Simulation summary

compound & symmetry & case & functional & remark & result \\
\hline
FeAl & Pm-3m & Ru substituting for Al, 1 in 16 & v2-sregTM & doubtful & total magnetic moment per cell 11.29 Bohr magnetons \\
Pb2SeTe & Pmmn & (100) surface, 17.7 Å film & DFT (r2SCAN) & - & E_vac − E_VBM 4.8 eV \\
Al₂Ge₄La₂Sr & Cm, no. 8 & - & PET-OMAD-S (machine-learned potential) & - & B_0 63 GPa \\
MgSr₂Zn & P4/mmm, no. 123 & (110) face, 13.7 Å film & rev-vdW-DF2 & doubtful: it includes the strain energy of another functional's geometry & γ_surf 0.6 J/m2 \\
F₂O₂U & R3̄m, no. 166 & - & HSE06+D3(BJ) & - & computed lowest direct band-gap energy E_dir 4.995 eV; hole conductivity effective mass (directional harmonic mean) 4.438 m_0 \\
AuCaPtSr & F4̄3m, no. 216 & (110) face, 10.2 Å film & TM & doubtful: it includes the strain energy of another functional's geometry & γ_surf 0.8 J/m2 \\
CuIn₆NiPd₄ & I4/mmm, no. 139 & - & MACE-MPA-0 (machine-learned potential) & - & mean atomic volume 17 Å³/atom \\
Cd₄S₄SeZn & Imm2, no. 44 & (010) face, 4.1 Å film & HSE03+SOC & - & computed lowest direct band-gap energy E_dir 2.741 eV \\